Simulation summary

r2SCAN run on TiFeB2(100) surface in Pmn21, 9.1 Å film (remark: not the ground state) finished: average DOS within approximately ±0.2 eV of the Fermi level = 0.490 states/eV per atom, electron spin polarization in an energy window around E_F = 1.84 %, largest atomic spin magnetic moment = 1.985 Bohr magnetons